DFT results

With mBEEF, we obtain for the neutral oxygen vacancy (V_O) in cubic SnTaK2O6 in Fm-3m (pure-element reservoirs, 30-atom supercell) (remark: doubtful: it includes the strain energy of another functional's geometry) an E_form of -0.22 eV. With r2SCAN+D3(BJ)-ATM, we obtain for a neutral N vacancy in NaSr4B3N6 in Im-3m (28-atom cell, from the pure elements) an E_form of 4.33 eV. With HSE06, we obtain for a neutral germanium antisite on the tin site (Ge_Sn) in monoclinic SnGe7 in C2/m (Ge-rich limit, 32-atom supercell) (remark: doubtful: it includes the strain energy of another functional's geometry) an E_form of 0.09 eV. Calculations on a neutral Ni vacancy (site 2 of 5) in Fe3Co2Pt2Ni5 in Pmm2 (48-atom cell, from the pure elements) with MACE-MPA-0 (machine-learned potential) yield an E_form of 1.70 eV. Calculations on a neutral oxygen interstitial (O_i) in trigonal TeP2O6F2 in P-3 (pure-element reservoirs, 33-atom supercell) with SevenNet-0+D3(BJ) (machine-learned potential) yield an E_form of 1.17 eV. Calculations on the neutral rhodium vacancy (V_Rh) in monoclinic Rh4Mg8Ca in C2/m (pure-element reservoirs, 26-atom supercell) with PBEsol yield an E_form of 1.83 eV. Calculations on the neutral titanium vacancy (V_Ti) (site 1 of 2) in tetragonal CrTi2Zr2N5 in I4mm (pure-element reservoirs, 50-atom supercell) with MACE-MPA-0 (machine-learned potential) (remark: not the ground state) yield an E_form of 3.10 eV. With HSE06, we obtain for a neutral In vacancy (site 2 of 3) in In5Sn2Bi4 in P2/m (33-atom cell, from the pure elements) (remark: doubtful: it includes the strain energy of another functional's geometry) an E_form of 0.02 eV. With HSE06, we obtain for a neutral platinum antisite on the germanium site (Pt_Ge) in monoclinic NiPt5GeSi2 in C2 (pure-element reservoirs, 36-atom supercell) (remark: doubtful: it includes the strain energy of another functional's geometry) an E_form of 2.12 eV. With HSE06, we obtain for a neutral oxygen interstitial (O_i) in rhombohedral SnBi2SrO6 in R3 (pure-element reservoirs, 30-atom supercell) (remark: doubtful: it includes the strain energy of another functional's geometry) an E_form of 0.90 eV. With r2SCAN, we obtain for neutral interstitial boron (B_i) in monoclinic RuMo2TaGe8 in Pm (pure-element reservoirs, 24-atom supercell) an E_form of 2.05 eV. With r2SCAN, we obtain for a neutral Cu vacancy (site 4 of 4) in Mg3YCu8 in Cm (36-atom cell, from the pure elements) an E_form of 1.34 eV. Calculations on a neutral lanthanum interstitial (La_i) in tetragonal AlLa2SrO in P4/mmm (pure-element reservoirs, 30-atom supercell) with r2SCAN yield an E_form of 2.92 eV. Calculations on the neutral oxygen vacancy (V_O) (4-fold site) in orthorhombic WYO4 in Cmmm (pure-element reservoirs, 24-atom supercell) with vdW-DF-C09 (remark: doubtful: it includes the strain energy of another functional's geometry) yield an E_form of 4.55 eV. Calculations on the neutral tellurium vacancy (V_Te) (site 3 of 3) in monoclinic Cd2Pb4Se3Te3 in Cm (pure-element reservoirs, 36-atom supercell) with LDA (remark: doubtful: it includes the strain energy of another functional's geometry) yield an E_form of 2.07 eV. With r2SCAN+rVV10, we obtain for the neutral gallium vacancy (V_Ga) (site 4 of 7) in rhombohedral AlGa7As7Sb in R3m (pure-element reservoirs, 48-atom supercell) (remark: doubtful: it includes the strain energy of another functional's geometry) an E_form of 3.68 eV. Calculations on the neutral copper vacancy (V_Cu) (next to 10 Au and 2 Cu) in orthorhombic Cu3Au5 in Cmmm (Au-rich limit, 32-atom supercell) with rev-vdW-DF2 (remark: doubtful: it includes the strain energy of another functional's geometry) yield an E_form of 0.44 eV. With SevenNet-0 (machine-learned potential), we obtain for the neutral sulfur vacancy (V_S) (next to 1 In and 2 Sc) in a sheet of InScS3 (pure-element reservoirs, 20-atom supercell) an E_form of 1.81 eV. With OFR2, we obtain for the neutral oxygen vacancy (V_O) (site 4 of 8) in rhombohedral Al10MgO16 in R3m (pure-element reservoirs, 27-atom supercell) an E_form of 6.64 eV. With vdW-DF2, we obtain for the neutral oxygen vacancy (V_O) (next to 2 Mo) in tetragonal MoBa2O4 in I4/mmm (pure-element reservoirs, 35-atom supercell) (remark: doubtful: it includes the strain energy of another functional's geometry) an E_form of 6.06 eV. Calculations on a neutral Ga-on-Zn antisite in ZnGa2O4 in Imma (28-atom cell, from the pure elements) with PET-OMat-S (machine-learned potential) yield an E_form of 0.16 eV. Calculations on a neutral aluminum antisite on the gallium site (Al_Ga) (site 3 of 4) in trigonal AlGaP2 in P3m1 (pure-element reservoirs, 48-atom supercell) with r2SCAN yield an E_form of -0.44 eV. With r2SCAN, we obtain for the neutral cesium vacancy (V_Cs) in monoclinic BeCsBr3 in C2/m (pure-element reservoirs, 40-atom supercell) an E_form of 5.57 eV. With SCAN, we obtain for a neutral nitrogen interstitial (N_i) in monoclinic Ti6N5 in C2/m (N-rich limit, 33-atom supercell) (remark: doubtful: it includes the strain energy of another functional's geometry) an E_form of -2.87 eV.